{"compound": "a-InGaZnO₄ at a low density of 5.24 g/cm³", "system": "O atom (bonded to 2 In, 1 Ga and 1 Zn; 2.74 Å from the defect) at an O vacancy (charge 0; the missing O was bonded to 1 In, 1 Ga and 1 Zn; nearest metals Ga at 1.5 Å, Zn at 1.7 Å, In at 2.3 Å, Zn at 3.0 Å and Zn at 3.2 Å)", "method": "r2SCAN", "remark": "such values missed their lab check; a learned potential made the glass; the structure isn't a minimum in HSE06", "¹⁷O quadrupolar coupling constant C_Q [MHz]": 4.02, "quadrupolar asymmetry": 0.47}
{"compound": "In-Ga-Zn oxide (amorphous, 1:2:1 metal atomic ratio)", "system": "O atom (bonded to 1 In and 3 Ga; to 1 In and 2 Ga without the defect; 2.52 Å from the defect) at an O vacancy holding two H (charge 0; as two H on metals; the missing O was bonded to 1 Ga and 3 Zn; nearest metals Zn at 1.7 Å, Zn at 1.9 Å, Zn at 1.9 Å, Ga at 2.4 Å and In at 3.5 Å)", "method": "HSE06 on r2SCAN geometries", "remark": "such values missed their lab check; a learned potential made the glass; includes a lasting rearrangement of the glass", "¹⁷O quadrupolar coupling constant C_Q [MHz]": 3.60}
{"compound": "a-Ga₂O₃", "system": "O atom (bonded to 4 Ga; to 3 Ga without the defect; 3.13 Å from the defect) at an O vacancy holding two H (charge 0; as two H on metals; the missing O was bonded to 3 Ga; nearest metals Ga at 1.8 Å, Ga at 1.8 Å, Ga at 2.5 Å, Ga at 3.1 Å and Ga at 3.5 Å)", "method": "HSE06 on r2SCAN geometries", "remark": "such values missed their lab check; a learned potential made the glass; the sign means little, as η is near 1", "¹⁷O quadrupolar coupling constant C_Q [MHz]": -2.35}
{"compound": "amorphous In-Ga oxide (In:Ga = 2:1)", "system": "O atom (bonded to 1 In and 2 Ga at 1.90 to 2.06 Å), defect-free, quenched sample 2", "method": "r2SCAN with semicore states", "remark": "such values missed their lab check; a learned potential made the glass", "¹⁷O quadrupolar coupling constant C_Q [MHz]": 4.72}
{"compound": "In-Ga-O in the amorphous phase (In:Ga at. ratio 1:1)", "system": "O atom (bonded to 3 In and 1 Ga; 3.31 Å from the defect) at an O vacancy holding two H (charge 0; as two H on metals; the missing O was bonded to 1 In and 2 Ga; nearest metals Ga at 1.9 Å, Ga at 2.0 Å, In at 2.2 Å, In at 3.2 Å and Ga at 3.2 Å)", "method": "LAK on r2SCAN geometries", "remark": "such values missed their lab check; a learned potential made the glass", "¹⁷O quadrupolar coupling constant C_Q [MHz]": -1.91}
{"compound": "In-Ga-Zn oxide (amorphous, 1:1:2 metal atomic ratio)", "system": "O atom (bonded to 1 Ga and 2 Zn; 3.71 Å from the defect) at an O vacancy holding one H (charge -1; as H on metal; the missing O was bonded to 2 In and 2 Zn; nearest metals In at 1.7 Å, Zn at 1.9 Å, Zn at 2.0 Å, Zn at 2.6 Å and Zn at 3.3 Å)", "method": "LAK on r2SCAN geometries", "remark": "such values missed their lab check; a learned potential made the glass; it may ionize in a larger cell; metals trap two of the electrons, and in HSE06 such forms are almost never as stable as charge +1; includes a lasting rearrangement of the glass", "¹⁷O quadrupolar coupling constant C_Q [MHz]": 4.01}
{"compound": "In-Ga-O in the amorphous phase (In:Ga at. ratio 1:2)", "system": "O atom (bonded to 1 In and 2 Ga; to 2 In and 2 Ga without the defect; 3.92 Å from the defect) at an O vacancy (charge +2; the missing O was bonded to 1 In and 2 Ga; nearest metals Ga at 1.7 Å, Ga at 1.9 Å, In at 2.2 Å, In at 3.2 Å and Ga at 3.5 Å)", "method": "HSE06 on r2SCAN geometries", "remark": "such values missed their lab check; a learned potential made the glass", "¹⁷O quadrupolar coupling constant C_Q [MHz]": 4.83}
{"compound": "In-Ga-Zn oxide (amorphous, 5:1:3 metal atomic ratio)", "system": "O atom (bonded to 3 In and 1 Zn at 2.01 to 2.22 Å), pristine, quenched model 3", "method": "LAK on r2SCAN geometries", "remark": "such values missed their lab check; a learned potential made the glass", "¹⁷O quadrupolar coupling constant C_Q [MHz]": 1.46}
{"compound": "In-Ga-Zn oxide (amorphous, 3:1:2 metal atomic ratio)", "system": "O atom (bonded to 3 In and 1 Zn at 2.10 to 2.35 Å), pristine, quenched model 2", "method": "HSE06 on r2SCAN geometries", "remark": "such values missed their lab check; a learned potential made the glass; the sign means little, as η is near 1", "¹⁷O quadrupolar coupling constant C_Q [MHz]": -1.47}
{"compound": "Ga-Zn-O in the amorphous phase (Ga:Zn at. ratio 5:1)", "system": "O atom (of a hydroxyl; neighbours Ga at 1.85 Å (which has 4 O), Zn at 2.01 Å (5 O); H at 0.966 Å; 0.97 Å from the defect) at interstitial H (charge +1; as a hydroxyl; nearest metals Ga at 2.5 Å, Zn at 2.6 Å, Ga at 2.8 Å, Ga at 3.4 Å and Zn at 3.5 Å)", "method": "HSE06 on r2SCAN geometries", "remark": "such values missed their lab check; a learned potential made the glass; includes a lasting rearrangement of the glass; the sign means little, as η is near 1", "¹⁷O quadrupolar coupling constant C_Q [MHz]": 7.40, "quadrupolar asymmetry": 0.99}
{"compound": "In-Ga-Zn oxide (amorphous, 10:1:1 metal atomic ratio)", "system": "O atom (bonded to 4 In; 2.50 Å from the defect) at an O vacancy (charge +2; the missing O was bonded to 4 In; nearest metals In at 2.1 Å, In at 2.3 Å, In at 2.7 Å, In at 2.9 Å and In at 3.2 Å)", "method": "HSE06 on r2SCAN geometries", "remark": "such values missed their lab check; a learned potential made the glass", "¹⁷O quadrupolar coupling constant C_Q [MHz]": -1.61}
{"compound": "amorphous In-Ga oxide (In:Ga = 3:1)", "system": "O atom (bonded to 4 In; 2.99 Å from the defect) at an O vacancy (charge 0; the missing O was bonded to 3 In; nearest metals In at 1.7 Å, In at 2.0 Å, In at 2.1 Å, In at 3.7 Å and In at 3.7 Å)", "method": "LAK on r2SCAN geometries", "remark": "such values missed their lab check; a learned potential made the glass; the structure isn't a minimum in HSE06; it may ionize in a larger cell", "¹⁷O quadrupolar coupling constant C_Q [MHz]": 2.89}
{"compound": "amorphous In-Zn oxide (In:Zn = 1:5)", "system": "O atom (bonded to 4 Zn; 3.86 Å from the defect) at interstitial H (charge -1; as a hydroxyl; nearest metals Zn at 2.3 Å, Zn at 2.4 Å, Zn at 2.4 Å, Zn at 2.5 Å and In at 2.8 Å)", "method": "LAK on r2SCAN geometries", "remark": "such values missed their lab check; a learned potential made the glass; it may ionize in a larger cell; metals trap two of the electrons, and in HSE06 such forms are almost never as stable as charge +1", "¹⁷O quadrupolar coupling constant C_Q [MHz]": 2.40}
{"compound": "amorphous In2O3", "system": "O atom (bonded to 3 In; 2.63 Å from the defect) at an O vacancy (charge +2; the missing O was bonded to 4 In; nearest metals In at 2.2 Å, In at 2.3 Å, In at 2.3 Å, In at 2.7 Å and In at 3.6 Å)", "method": "HSE06 on r2SCAN geometries", "remark": "such values missed their lab check; a learned potential made the glass; includes a lasting rearrangement of the glass", "¹⁷O quadrupolar coupling constant C_Q [MHz]": 5.53}
{"compound": "amorphous In-Ga-Zn oxide (In:Ga:Zn = 3:1:1)", "system": "O atom (bonded to 2 In, 1 Ga and 1 Zn; 3.62 Å from the defect) at interstitial H (charge +1; as a hydroxyl; nearest metals In at 2.4 Å, In at 2.8 Å, Zn at 2.8 Å, In at 2.8 Å and In at 2.9 Å)", "method": "r2SCAN", "remark": "such values missed their lab check; a learned potential made the glass; the sign means little, as η is near 1", "¹⁷O quadrupolar coupling constant C_Q [MHz]": 1.24, "quadrupolar asymmetry": 0.98}
{"compound": "amorphous In-Ga-Zn oxide (In:Ga:Zn = 4:2:3)", "system": "O atom (bonded to 1 In and 2 Zn; to 2 In and 2 Zn without the defect; 1.88 Å from the defect) at interstitial H (charge -1; as a hydroxyl; nearest metals Zn at 2.5 Å, In at 2.5 Å, In at 2.5 Å, In at 2.7 Å and Zn at 2.9 Å)", "method": "r2SCAN", "remark": "such values missed their lab check; a learned potential made the glass; it may ionize in a larger cell; metals trap two of the electrons, and in HSE06 such forms are almost never as stable as charge +1", "¹⁷O quadrupolar coupling constant C_Q [MHz]": -2.07, "quadrupolar asymmetry": 0.23}
{"compound": "In-Ga-Zn oxide (amorphous, 2:1:1 metal atomic ratio)", "system": "O atom (bonded to 1 In, 2 Ga and 1 Zn; to 2 Ga and 1 Zn without the defect; 3.22 Å from the defect) at an O vacancy holding two H (charge +2; as one H on metal and a hydroxyl; the missing O was bonded to 2 Ga and 1 Zn; nearest metals Ga at 1.8 Å, Ga at 1.9 Å, Zn at 2.1 Å, Ga at 2.5 Å and Ga at 3.7 Å)", "method": "LAK on r2SCAN geometries", "remark": "such values missed their lab check; a learned potential made the glass", "¹⁷O quadrupolar coupling constant C_Q [MHz]": -3.42}
{"compound": "amorphous In-Ga-Zn oxide (In:Ga:Zn = 1:4:1)", "system": "O atom (bonded to 1 In and 2 Ga; 3.94 Å from the defect) at an O vacancy (charge +2; the missing O was bonded to 2 In and 1 Ga; nearest metals Ga at 2.2 Å, In at 2.5 Å, In at 2.6 Å, Ga at 3.1 Å and In at 3.4 Å)", "method": "LAK on r2SCAN geometries", "remark": "such values missed their lab check; a learned potential made the glass", "¹⁷O quadrupolar coupling constant C_Q [MHz]": 4.67}
{"compound": "In-Ga-O in the amorphous phase (In:Ga at. ratio 1:5)", "system": "O atom (bonded to 3 Ga; 3.72 Å from the defect) at interstitial H (charge +1; as a hydroxyl; nearest metals In at 2.4 Å, Ga at 2.5 Å, In at 2.6 Å, Ga at 3.0 Å and Ga at 3.4 Å)", "method": "HSE06 on r2SCAN geometries", "remark": "such values missed their lab check; a learned potential made the glass", "¹⁷O quadrupolar coupling constant C_Q [MHz]": 4.10}
{"compound": "In-Ga-Zn oxide (amorphous, 2:3:1 metal atomic ratio)", "system": "O atom (bonded to 2 Ga and 1 Zn; 3.06 Å from the defect) at an O vacancy holding one H (charge -1; as H on metal; the missing O was bonded to 1 In, 2 Ga and 1 Zn; nearest metals Zn at 1.5 Å, Ga at 1.8 Å, Ga at 2.1 Å, Zn at 2.6 Å and In at 3.6 Å)", "method": "r2SCAN", "remark": "such values missed their lab check; a learned potential made the glass; metals trap two of the electrons, and in HSE06 such forms are almost never as stable as charge +1", "¹⁷O quadrupolar coupling constant C_Q [MHz]": 5.10, "quadrupolar asymmetry": 0.38}
{"compound": "In-Ga-Zn oxide (amorphous, 2:2:1 metal atomic ratio)", "system": "O atom (bonded to 1 In and 2 Ga at 1.83 to 2.11 Å), pristine, quenched model 7", "method": "r2SCAN", "remark": "such values missed their lab check; a learned potential made the glass", "¹⁷O quadrupolar coupling constant C_Q [MHz]": 5.92, "quadrupolar asymmetry": 0.18}
{"compound": "In-Ga-Zn oxide (amorphous, 1:1:4 metal atomic ratio)", "system": "O atom (bonded to 2 Ga and 1 Zn; 2.80 Å from the defect) at an O vacancy holding two H (charge 0; as two H on metals; the missing O was bonded to 1 Ga and 2 Zn; nearest metals Zn at 1.8 Å, Zn at 1.9 Å, Ga at 2.4 Å, Zn at 3.3 Å and Ga at 3.3 Å)", "method": "LAK on r2SCAN geometries", "remark": "such values missed their lab check; a learned potential made the glass", "¹⁷O quadrupolar coupling constant C_Q [MHz]": 4.43}
{"compound": "amorphous In-Ga-Zn oxide (In:Ga:Zn = 4:1:1)", "system": "O atom (bonded to 2 In, 1 Ga and 1 Zn; 2.70 Å from the defect) at interstitial H (charge +1; as a hydroxyl; nearest metals Zn at 2.4 Å, In at 2.5 Å, In at 2.6 Å, In at 2.7 Å and In at 2.7 Å)", "method": "HSE06 on r2SCAN geometries", "remark": "such values missed their lab check; a learned potential made the glass", "¹⁷O quadrupolar coupling constant C_Q [MHz]": -2.37}
{"compound": "In-Ga-Zn oxide (amorphous, 5:1:6 metal atomic ratio)", "system": "O atom (bonded to 2 In and 2 Zn; 3.94 Å from the defect) at interstitial H (charge -1; as H on metal; nearest metals In at 1.9 Å, Zn at 1.9 Å, Zn at 2.4 Å, In at 2.5 Å and Ga at 3.2 Å)", "method": "r2SCAN", "remark": "such values missed their lab check; a learned potential made the glass; usually not the lowest form at this charge", "¹⁷O quadrupolar coupling constant C_Q [MHz]": -3.01, "quadrupolar asymmetry": 0.08}